r2SCAN run on InSn4Te2 (R3m), (11-20) surface finished: surface formation energy = 0.5 J m-2
r2SCAN run on sodium wolframate (Na2WO4) (Fddd, orthorhombic) finished: magnetization M = 0.0 μB per atom
r2SCAN run on Mo3BaN6 (P-62m, hexagonal) (remark: the magnetic order is undecided) finished: magnetization M = 0.0 μB per atom
r2SCAN run on HfMgRb2O2F4 (P4/mmm, tetragonal), (201)-oriented surface finished: surface formation energy = 0.9 J m-2